First-principles data

We ran DFT (r2SCAN) on tetragonal (P42/nmc) ZrO2 with La on 6.25% of the cation sites and compensating vacancies on 1.56% of the O sites (clamped to the polar phase's (111) plane at -3% biaxial strain, in its own lowest orientation, one quasi-random Zr30La2O63 cell) (remark: the same calculation in r2SCAN+rVV10 missed its lab check; the tetragonal cell is distorted, and is tetragonal only on average) and found that its energy relative to the polar Pca21 film is -63.1 meV per formula unit.
When HfO2, tetragonal, S.G. P42/nmc, 12.5% of cation sites occupied by Ti (Hf28Ti4O64 SQS supercell, one configuration, matched to the polar phase's (111) plane at 0% biaxial strain, own lowest-energy orientation) is calculated with DFT (r2SCAN) (remark: the same calculation in r2SCAN+rVV10 missed its lab check; the tetragonal cell is distorted, and is tetragonal only on average), the energy relative to the polar Pca21 film is 25.7 meV per formula unit.